Computed values

| Crystal | Space group | Case | Method | Calculated VBM–CBM gap [eV] |
|---|---|---|---|---|
| CdMg2S2Te | Cmc21, No. 36 | biaxially strained by +4.5% in the (001) plane | TASK | 3.4 |